[r2SCAN] Sc4MgPd5 (space group P4/mmm), neutral Pd monovacancy, Wyckoff position 2h (0.5, 0.5, 0.1), in the Pd-rich limit: formation energy = 1.9 eV